formula & system & functional & remark & energy of mixing from SnCdO2 and SnMgO2 as such sheets [meV/atom] \\
\hline
Sn4MgCd3O8 & nanosheet & MACE-MPA-0+D3(BJ) (machine-learned potential) & doubtful: the cell and its end members may not have kept one structure & -2.263 \\